[r2SCAN+rVV10] F-terminated bixbyite Y2O3(111) (3.1 F nm⁻²), ligand transfer F* + Si(CH3)4 → CH3* + SiF(CH3)3, which hands CH3 to a top Y atom (originally bonded to 3 O and 3 F), surface unit cell of 1.94 nm²: interatomic C-Y distance in the activated complex (bond made by the reaction) = 2.87 Å, interatomic Si-F distance in the activated complex (bond made by the reaction) = 1.72 Å, Si-C separation at the saddle point (bond broken in the reaction) = 2.37 Å, F-Y separation at the saddle point (bond broken in the reaction) = 4.75 Å, lower limit of the imaginary vibrational frequency at the transition state = 117 cm⁻¹